DFT results

Q: What does AM05 give for SrMgCu2Zn2 [P-3m1]?
A: The calculated electronic band gap is 0.0 eV.

Task: estimate the MACE-MPA-0 (machine-learned potential) result for Al2LaLuO6 [P3m1] (remark: doubtful: the cell is unstable against strain in DFT).
Answer: isotropic shear modulus μ (Hill approximation) 23.84 GPa, Hill-averaged Young's modulus 64.83 GPa, elastic stiffness constant C11 203.4 GPa, elastic stiffness constant C12 107.8 GPa, elastic stiffness constant C13 45.68 GPa and elastic stiffness constant C33 59.86 GPa

Q: What does r2SCAN give for Pb4S2SeTe [Cmmm] (remark: doubtful)?
A: The electron effective mass m* is 0.18 m0.

Q: What does LAK give for VIrGe [F-43m]?
A: The formation enthalpy is -0.6 eV/atom.

Task: estimate the PBEsol result for AgCuInSc [F-43m].
Answer: elastic stiffness constant C44 66.52 GPa and Poisson's ratio (Voigt–Reuss–Hill average) 0.345

Q: What does HSEsol give for Ga2InPd3Rh3Zn3 [Cmm2]?
A: The average DOS within approximately ±0.4 eV of the Fermi level is 0.247 states/eV per atom and the ΔE_mix vs. P4mm RhPdZnGa and P4mm RhPdZnIn is 17.69 meV atom⁻¹.

Task: estimate the LDA result for ScMnRuSi2 [I-4m2].
Answer: average DOS within approximately ±0.4 eV of the Fermi level 0.640 states/eV per atom, spin polarisation in the vicinity of the Fermi level -15.05 % and largest local spin magnetic moment μ_spin 2.393 μ_B

Q: What does r2SCAN give for Al2GaIn2P5 [I-4m2]?
A: The compression modulus is 80 GPa.

Q: What does r2SCAN give for NiRhCu8 [P2/m]?
A: The compression modulus is 180 GPa.

Task: estimate the PET-OMat-S (machine-learned potential) result for Mn5Pt [Cmmm].
Answer: V/N 13 Å3/atom

Task: estimate the r2SCAN+D4+SOC result for ordered AlP0.5As0.5 [Pmn2_1] (remark: doubtful).
Answer: electron effective mass m* 0.32 m0

Task: estimate the vdW-DF-cx result for CaCu2In [P4/mmm].
Answer: elastic stiffness constant C13 51.27 GPa, elastic stiffness constant C33 86.51 GPa, elastic stiffness constant C44 33.40 GPa, Poisson's ratio (Voigt–Reuss–Hill average) 0.302, polycrystalline longitudinal sound velocity 4.126 km/s and S-wave velocity of the polycrystalline material 2.199 km/s